compound  space group  method  remark  result
P63/mmc LiO(0001) on I-42m Cu2CdSiTe4(103)  -  r2SCAN+rVV10 with HSE06 band edges  -  valence-band edge of LiO above that of Cu2CdSiTe4 0.197 eV; conduction-band edge of LiO above that of Cu2CdSiTe4 3.42 eV
film of orthorhombic ZrPtGe(001) on fcc Cu(111), coincidence cell 2  -  r2SCAN+rVV10  -  separation work 2.99 J/m2; shortest interatomic distance across the interface 2.34 angstrom; Φ(ZrPtGe) − Φ(Cu) -0.435 eV
film of orthorhombic TiSi(210) on hexagonal SrP(10-10)  -  r2SCAN+rVV10  this method failed a lab check: work of separation  separation work 1.58 J/m2
BiGeTe3  P-31m, #162  optB86b-vdW  -  crystal density 6.54 g/cm^3; energy relative to the most stable decomposition products 12 meV/atom; N(EF) 0.01 per eV per atom
In0.125Ga0.875Sb/GaSb on GaSb(001)  -  HSE06 with spin–orbit coupling  -  conduction-band edge of GaSb above that of In0.125Ga0.875Sb 0.0846 eV; valence-band edge of In0.125Ga0.875Sb above that of GaSb 0.0518 eV; calculated bandgap of In0.125Ga0.875Sb 0.453 eV; calculated bandgap of GaSb 0.589 eV
cubic CdS(110)/2H delafossite AgAlO2(10-10) junction  -  r2SCAN+rVV10 with HSE06 band edges  -  valence-band edge of CdS above that of AgAlO2 0.172 eV; conduction-band edge of CdS above that of AgAlO2 -0.594 eV
Ru3Zr/a-Al2O3 interface  -  DFT-r2SCAN  a learned potential made the glass  vacuum work function of the electrode cleaved from the insulator 3.74 eV; unrelaxed Wad 2.50 J/m2
Fm-3m MgO(100) on Pnma SnS(100)  -  r2SCAN+rVV10 with HSE06 band edges  -  valence-band edge of MgO above that of SnS -1.81 eV; conduction-band edge of MgO above that of SnS 3.65 eV